Relaxed structures from a DFT study of HCN adsorbed on Si-terminated tetragonal WSi2(112) precovered with 14.5 Si per nm²

They can include metastable forms and reference structures, such as a clean host or a free molecule. Learned potentials proposed many of the starting structures, and made any amorphous part.

A slab (CHNSi78W24), relaxed in rev-vdW-DF2 with the first 48 atoms held:
105
Lattice="12.8777 0 0 -3.2607 9.6582 0 0 0 27.5" pbc="T T F"
Si 3.079 3.092 6
Si 9.518 3.092 6
Si -0.154 6.311 6
Si 6.285 6.311 6
Si 3.051 9.531 6
Si 9.49 9.531 6
Si 5.51 2.3 6.67
Si 11.949 2.3 6.67
Si 2.276 5.519 6.67
Si 8.715 5.519 6.67
Si -0.957 8.739 6.67
Si 5.482 8.739 6.67
W 1.479 1.485 7.322
W 7.918 1.485 7.322
W 4.685 4.705 7.322
W 11.124 4.705 7.322
W 1.451 7.924 7.322
W 7.89 7.924 7.322
Si 3.887 0.671 7.973
Si 10.326 0.671 7.973
Si 0.654 3.89 7.973
Si 7.093 3.89 7.973
Si 3.86 7.109 7.973
Si 10.299 7.109 7.973
Si 3.085 3.098 8.643
Si 9.524 3.098 8.643
Si -0.148 6.317 8.643
Si 6.29 6.317 8.643
Si 3.057 9.537 8.643
Si 9.496 9.537 8.643
W 5.493 2.283 9.294
W 11.932 2.283 9.294
W 2.26 5.503 9.294
W 8.699 5.503 9.294
W -0.973 8.722 9.294
W 5.465 8.722 9.294
Si 1.462 1.468 9.946
Si 7.901 1.468 9.946
Si 4.668 4.688 9.946
Si 11.107 4.688 9.946
Si 1.435 7.907 9.946
Si 7.874 7.907 9.946
Si 3.893 0.676 10.616
Si 10.332 0.676 10.616
Si 0.66 3.896 10.616
Si 7.099 3.896 10.616
Si 3.866 7.115 10.616
Si 10.304 7.115 10.616
W 9.488 9.528 11.233
W 3.084 3.091 11.327
W 9.515 3.083 11.257
W -0.155 6.321 11.272
W 6.279 6.321 11.338
W 3.048 9.515 11.316
Si 5.504 2.278 11.894
Si 11.934 2.273 11.909
Si 2.269 5.49 11.915
Si 8.717 5.509 11.885
Si 5.477 8.716 11.916
Si -1.034 8.754 11.935
Si 1.451 1.456 12.634
Si 11.106 4.673 12.638
Si 7.959 7.989 12.569
Si 7.935 1.461 12.687
Si 4.691 4.686 12.67
Si 1.423 7.933 12.682
W 3.888 0.722 13.239
W 10.375 0.697 13.23
W 0.657 3.902 13.183
W 7.149 3.878 13.196
W 10.325 7.091 13.238
W 3.838 7.121 13.322
Si 9.589 3.113 13.844
Si -0.196 6.223 13.813
Si 6.32 6.225 13.936
Si 2.986 3.082 14.036
Si 3.001 9.596 13.952
Si -0.455 1.815 14.448
Si 5.574 2.381 14.486
Si 8.756 5.504 14.469
Si 2.115 5.643 14.54
Si -0.682 8.507 14.492
Si 5.414 9.032 14.48
Si 8.868 8.764 14.769
Si 2.862 1.096 15.666
Si -0.395 4.157 15.665
Si 4.684 6.19 15.683
Si 9.725 1.487 15.807
Si 7.86 3.334 15.793
Si -2.024 6.075 15.796
Si 7.187 7.259 16.018
Si 3.271 8.235 16.065
Si 3.758 3.989 16.188
Si 0.583 0.485 16.291
Si 1.614 4.947 16.788
Si -0.917 8.01 16.806
Si 11.811 2.192 16.938
Si 5.713 2.72 16.865
Si 8.678 5.43 16.889
Si 5.532 8.97 16.87
Si 4.867 0.554 16.99
Si 1.379 7.22 17.282
N 1.675 9.543 18.615
C 1.721 8.278 18.838
H 1.909 7.908 19.862

A slab (CHNSi78W24), relaxed in rev-vdW-DF2 with the first 48 atoms held:
105
Lattice="12.8777 0 0 -3.2607 9.6582 0 0 0 27.5" pbc="T T F"
Si 3.079 3.092 6
Si 9.518 3.092 6
Si -0.154 6.311 6
Si 6.285 6.311 6
Si 3.051 9.531 6
Si 9.49 9.531 6
Si 5.51 2.3 6.67
Si 11.949 2.3 6.67
Si 2.276 5.519 6.67
Si 8.715 5.519 6.67
Si -0.957 8.739 6.67
Si 5.482 8.739 6.67
W 1.479 1.485 7.322
W 7.918 1.485 7.322
W 4.685 4.705 7.322
W 11.124 4.705 7.322
W 1.451 7.924 7.322
W 7.89 7.924 7.322
Si 3.887 0.671 7.973
Si 10.326 0.671 7.973
Si 0.654 3.89 7.973
Si 7.093 3.89 7.973
Si 3.86 7.109 7.973
Si 10.299 7.109 7.973
Si 3.085 3.098 8.643
Si 9.524 3.098 8.643
Si -0.148 6.317 8.643
Si 6.29 6.317 8.643
Si 3.057 9.537 8.643
Si 9.496 9.537 8.643
W 5.493 2.283 9.294
W 11.932 2.283 9.294
W 2.26 5.503 9.294
W 8.699 5.503 9.294
W -0.973 8.722 9.294
W 5.465 8.722 9.294
Si 1.462 1.468 9.946
Si 7.901 1.468 9.946
Si 4.668 4.688 9.946
Si 11.107 4.688 9.946
Si 1.435 7.907 9.946
Si 7.874 7.907 9.946
Si 3.893 0.676 10.616
Si 10.332 0.676 10.616
Si 0.66 3.896 10.616
Si 7.099 3.896 10.616
Si 3.866 7.115 10.616
Si 10.304 7.115 10.616
W 9.485 9.531 11.229
W 3.079 3.092 11.34
W 9.518 3.083 11.264
W -0.16 6.328 11.287
W 6.283 6.316 11.333
W 3.043 9.517 11.307
Si 5.504 2.258 11.892
Si 11.925 2.29 11.898
Si 2.264 5.499 11.931
Si 8.713 5.503 11.887
Si -1.03 8.745 11.924
Si 5.473 8.714 11.916
Si 1.42 1.452 12.604
Si 4.69 4.71 12.627
Si 11.105 4.688 12.639
Si 7.957 7.995 12.564
Si 7.933 1.459 12.68
Si 1.43 7.938 12.667
W 10.378 0.693 13.238
W 0.646 3.929 13.218
W 7.14 3.866 13.191
W 3.863 0.699 13.263
W 3.847 7.119 13.313
W 10.304 7.096 13.265
Si 9.573 3.126 13.849
Si -0.227 6.284 13.824
Si 6.327 6.228 13.925
Si 3.024 9.514 13.92
Si 2.972 3.055 13.986
Si -0.477 1.831 14.387
Si 5.449 2.535 14.48
Si 8.685 5.522 14.482
Si -0.986 8.685 14.53
Si 5.387 9.055 14.486
Si 1.995 5.869 14.598
Si 8.819 8.736 14.819
Si 2.696 1.24 15.605
Si -0.541 4.056 15.617
Si 4.798 5.998 15.707
Si 9.64 1.457 15.788
Si 7.769 3.275 15.785
Si 10.815 5.98 15.794
Si 4.927 0.386 15.973
Si 7.181 7.22 16.05
Si 3.864 3.824 16.142
Si 3.477 7.924 16.071
Si 0.427 0.54 16.364
Si 1.601 4.557 16.701
Si -0.594 7.694 16.669
Si 11.655 2.183 16.944
Si 5.704 2.454 16.948
Si 8.63 5.375 16.905
Si 5.548 8.949 16.889
Si 1.577 6.834 17.019
C -2.23 9.328 18.014
N -1.335 8.431 18.082
H 0.508 0.005 18.933

A slab (CHNSi78W24), relaxed in rev-vdW-DF2 with the first 48 atoms held:
105
Lattice="12.8777 0 0 -3.2607 9.6582 0 0 0 27.5" pbc="T T F"
Si 3.079 3.092 6
Si 9.518 3.092 6
Si -0.154 6.311 6
Si 6.285 6.311 6
Si 3.051 9.531 6
Si 9.49 9.531 6
Si 5.51 2.3 6.67
Si 11.949 2.3 6.67
Si 2.276 5.519 6.67
Si 8.715 5.519 6.67
Si -0.957 8.739 6.67
Si 5.482 8.739 6.67
W 1.479 1.485 7.322
W 7.918 1.485 7.322
W 4.685 4.705 7.322
W 11.124 4.705 7.322
W 1.451 7.924 7.322
W 7.89 7.924 7.322
Si 3.887 0.671 7.973
Si 10.326 0.671 7.973
Si 0.654 3.89 7.973
Si 7.093 3.89 7.973
Si 3.86 7.109 7.973
Si 10.299 7.109 7.973
Si 3.085 3.098 8.643
Si 9.524 3.098 8.643
Si -0.148 6.317 8.643
Si 6.29 6.317 8.643
Si 3.057 9.537 8.643
Si 9.496 9.537 8.643
W 5.493 2.283 9.294
W 11.932 2.283 9.294
W 2.26 5.503 9.294
W 8.699 5.503 9.294
W -0.973 8.722 9.294
W 5.465 8.722 9.294
Si 1.462 1.468 9.946
Si 7.901 1.468 9.946
Si 4.668 4.688 9.946
Si 11.107 4.688 9.946
Si 1.435 7.907 9.946
Si 7.874 7.907 9.946
Si 3.893 0.676 10.616
Si 10.332 0.676 10.616
Si 0.66 3.896 10.616
Si 7.099 3.896 10.616
Si 3.866 7.115 10.616
Si 10.304 7.115 10.616
W 9.486 9.534 11.231
W 3.078 3.098 11.327
W 9.522 3.08 11.26
W -0.153 6.318 11.287
W 6.279 6.315 11.341
W 3.035 9.52 11.318
Si 5.518 2.265 11.889
Si 11.934 2.284 11.908
Si 2.261 5.495 11.939
Si 8.718 5.493 11.879
Si -1.038 8.748 11.903
Si 5.465 8.71 11.924
Si 7.948 7.989 12.536
Si 1.44 1.454 12.623
Si 4.684 4.694 12.636
Si 11.114 4.673 12.638
Si 7.924 1.46 12.687
Si 1.43 7.941 12.672
W 10.372 0.691 13.236
W 0.654 3.917 13.244
W 7.156 3.87 13.184
W 10.307 7.081 13.223
W 3.858 0.725 13.251
W 3.839 7.117 13.339
Si 9.598 3.113 13.839
Si -0.226 6.264 13.843
Si 2.985 3.05 13.975
Si 6.294 6.227 13.951
Si 2.998 9.536 13.963
Si -0.466 1.778 14.431
Si -0.842 8.599 14.403
Si 5.431 2.556 14.472
Si 8.662 5.557 14.466
Si 5.381 9.039 14.494
Si 2.027 5.83 14.65
Si 8.828 8.748 14.732
Si 2.876 1.047 15.745
Si 7.851 3.317 15.747
Si -0.461 4.063 15.675
Si 4.768 5.891 15.716
Si 9.714 1.434 15.795
Si 10.754 5.938 15.788
Si 7.245 7.252 16.027
Si 3.596 7.9 16.14
Si 3.751 3.723 16.204
Si 5.596 0.408 16.282
Si 0.546 0.48 16.315
Si -1.419 8.076 16.631
N 3.954 0.095 16.859
Si 5.836 2.634 16.949
Si 1.561 4.727 16.864
Si 8.625 5.367 16.917
Si 1.522 7.016 16.869
Si 5.658 8.945 16.924
Si 11.741 2.124 16.995
C 0.299 8.44 17.417
H 0.313 8.446 18.523

A slab (CHNSi78W24), relaxed in rev-vdW-DF2 with the first 48 atoms held:
105
Lattice="12.8777 0 0 -3.2607 9.6582 0 0 0 27.5" pbc="T T F"
Si 3.079 3.092 6
Si 9.518 3.092 6
Si -0.154 6.311 6
Si 6.285 6.311 6
Si 3.051 9.531 6
Si 9.49 9.531 6
Si 5.51 2.3 6.67
Si 11.949 2.3 6.67
Si 2.276 5.519 6.67
Si 8.715 5.519 6.67
Si -0.957 8.739 6.67
Si 5.482 8.739 6.67
W 1.479 1.485 7.322
W 7.918 1.485 7.322
W 4.685 4.705 7.322
W 11.124 4.705 7.322
W 1.451 7.924 7.322
W 7.89 7.924 7.322
Si 3.887 0.671 7.973
Si 10.326 0.671 7.973
Si 0.654 3.89 7.973
Si 7.093 3.89 7.973
Si 3.86 7.109 7.973
Si 10.299 7.109 7.973
Si 3.085 3.098 8.643
Si 9.524 3.098 8.643
Si -0.148 6.317 8.643
Si 6.29 6.317 8.643
Si 3.057 9.537 8.643
Si 9.496 9.537 8.643
W 5.493 2.283 9.294
W 11.932 2.283 9.294
W 2.26 5.503 9.294
W 8.699 5.503 9.294
W -0.973 8.722 9.294
W 5.465 8.722 9.294
Si 1.462 1.468 9.946
Si 7.901 1.468 9.946
Si 4.668 4.688 9.946
Si 11.107 4.688 9.946
Si 1.435 7.907 9.946
Si 7.874 7.907 9.946
Si 3.893 0.676 10.616
Si 10.332 0.676 10.616
Si 0.66 3.896 10.616
Si 7.099 3.896 10.616
Si 3.866 7.115 10.616
Si 10.304 7.115 10.616
W 9.484 9.533 11.236
W 3.081 3.086 11.326
W 9.523 3.084 11.254
W -0.157 6.325 11.272
W 3.04 9.522 11.294
W 6.293 6.316 11.371
Si 5.511 2.26 11.893
Si 11.924 2.272 11.917
Si 2.265 5.493 11.93
Si 8.71 5.52 11.888
Si 5.482 8.718 11.919
Si -1.039 8.753 11.94
Si 1.437 1.466 12.595
Si 4.69 4.699 12.62
Si 11.107 4.679 12.626
Si 1.423 7.937 12.634
Si 7.958 8 12.59
Si 7.903 1.431 12.728
W 0.649 3.916 13.187
W 7.152 3.863 13.19
W 3.859 7.12 13.233
W 3.864 0.714 13.274
W 10.357 0.693 13.281
W 10.327 7.096 13.251
Si 9.556 3.091 13.811
Si -0.203 6.246 13.791
Si 2.947 9.448 13.93
Si 2.95 3.085 13.987
Si 6.344 6.172 14.034
Si 5.22 9.06 14.445
Si -0.472 1.889 14.456
Si 5.427 2.591 14.477
Si 8.881 5.386 14.469
Si -0.834 8.56 14.535
Si 2.044 6.008 14.667
Si 8.808 8.738 14.82
Si 4.493 5.98 15.533
Si 2.746 1.211 15.63
Si -0.358 4.206 15.644
Si 9.833 1.689 15.84
Si 7.8 3.328 15.785
Si -1.972 6.084 15.852
Si 5.009 0.446 16.018
Si 7.426 7.135 16.003
Si 3.762 3.811 16.202
Si 0.493 0.58 16.261
Si 5.359 9.477 16.736
Si 5.718 2.553 16.946
Si 1.63 4.841 16.851
Si 8.765 5.334 16.898
N 4.624 7.073 16.926
Si 1.288 7.152 16.922
Si -0.935 8.063 16.913
Si 11.839 2.344 17.016
C 5.958 7.682 17.173
Si 3.316 8.292 17.257
H 6.266 7.542 18.222

A slab (CHNSi78W24), relaxed in rev-vdW-DF2 with the first 48 atoms held:
105
Lattice="12.8777 0 0 -3.2607 9.6582 0 0 0 27.5" pbc="T T F"
Si 3.079 3.092 6
Si 9.518 3.092 6
Si -0.154 6.311 6
Si 6.285 6.311 6
Si 3.051 9.531 6
Si 9.49 9.531 6
Si 5.51 2.3 6.67
Si 11.949 2.3 6.67
Si 2.276 5.519 6.67
Si 8.715 5.519 6.67
Si -0.957 8.739 6.67
Si 5.482 8.739 6.67
W 1.479 1.485 7.322
W 7.918 1.485 7.322
W 4.685 4.705 7.322
W 11.124 4.705 7.322
W 1.451 7.924 7.322
W 7.89 7.924 7.322
Si 3.887 0.671 7.973
Si 10.326 0.671 7.973
Si 0.654 3.89 7.973
Si 7.093 3.89 7.973
Si 3.86 7.109 7.973
Si 10.299 7.109 7.973
Si 3.085 3.098 8.643
Si 9.524 3.098 8.643
Si -0.148 6.317 8.643
Si 6.29 6.317 8.643
Si 3.057 9.537 8.643
Si 9.496 9.537 8.643
W 5.493 2.283 9.294
W 11.932 2.283 9.294
W 2.26 5.503 9.294
W 8.699 5.503 9.294
W -0.973 8.722 9.294
W 5.465 8.722 9.294
Si 1.462 1.468 9.946
Si 7.901 1.468 9.946
Si 4.668 4.688 9.946
Si 11.107 4.688 9.946
Si 1.435 7.907 9.946
Si 7.874 7.907 9.946
Si 3.893 0.676 10.616
Si 10.332 0.676 10.616
Si 0.66 3.896 10.616
Si 7.099 3.896 10.616
Si 3.866 7.115 10.616
Si 10.304 7.115 10.616
W 9.489 9.531 11.222
W 3.073 3.084 11.336
W 9.515 3.08 11.254
W -0.159 6.323 11.273
W 6.295 6.324 11.344
W 3.053 9.529 11.326
Si 5.5 2.266 11.919
Si 11.928 2.263 11.913
Si 2.262 5.493 11.915
Si 8.71 5.524 11.872
Si -1.026 8.759 11.935
Si 5.478 8.712 11.989
Si 1.456 1.459 12.611
Si 11.102 4.676 12.607
Si 7.942 7.985 12.561
Si 7.928 1.481 12.658
Si 4.677 4.713 12.654
Si 1.426 7.932 12.695
W 10.383 0.681 13.239
W 0.627 3.902 13.181
W 7.143 3.901 13.198
W 3.851 7.098 13.231
W 10.333 7.088 13.206
W 3.9 0.713 13.296
Si 9.569 3.163 13.806
Si -0.229 6.241 13.821
Si 6.22 6.245 13.981
Si 3.029 9.45 13.953
Si 2.91 3.191 14.145
Si 8.747 5.494 14.449
Si -0.457 1.809 14.458
Si 5.345 2.744 14.489
Si 2.027 5.742 14.511
Si -0.784 8.558 14.518
Si 8.933 8.787 14.685
Si 5.298 9.321 14.688
Si 2.663 1.256 15.604
Si -0.434 4.147 15.641
Si 9.792 1.712 15.672
Si 7.733 3.333 15.751
Si 10.806 5.979 15.765
Si 3.929 6.659 15.832
Si 7.592 7.217 15.948
Si 4.898 0.587 16.097
Si 0.578 0.332 16.378
Si 3.588 4.266 16.4
Si 5.565 8.058 16.669
Si 1.358 5.26 16.798
Si -1.066 7.916 16.798
Si 5.588 2.742 16.92
Si 8.726 5.312 16.907
Si 11.848 2.156 16.95
Si 2.428 8.177 17.144
N 5.052 8.801 18.186
Si 0.671 7.068 18.291
C 3.782 8.904 18.356
H 3.426 9.376 19.295
